- gas-phase dissociative ionization e⁻ + Mo(NtBu)Me → MoMe⁺ + NtBu + 2 e⁻: r2SCAN-D4//ωB97X-D3(BJ) (remark: not checked against measurements) thermodynamic energy threshold E<sub>thr</sub> at 0 K 11.60 eV